Simulation summary

Compound	Space group	System	Theory	Remark	Result
La3Hg3Bi4	I-43d	-	r²SCAN	-	density 10.02 g/cm³; mean distance to the nearest neighbour 3.115 Å; lattice constant a 10.71 Å; mean distance from the Hg site to its 8 nearest neighbours 3.162 Å
Ta<sub>5</sub>W<sub>3</sub>	R32	-	r²SCAN	-	lattice constant a 7.375 Å; lattice constant c 8.961 Å; density 17.18 g/cm³; mean distance to the nearest neighbour 2.668 Å; shortest distance from W to its first shell of neighbours 2.601 Å; longest distance from W to its first shell of neighbours 3.285 Å
YCoIr<sub>4</sub>	Cmmm	under 10 GPa	GGA-PBEsol	-	density of states within about 0.2 eV of the Fermi level 1.271 states/eV per atom
MnGa<sub>4</sub>	Im-3m	(110) in-plane biaxial strain of +2%, no out-of-plane cell relaxation	GGA-PBEsol	not the ground state	net moment 0.12 μB per atom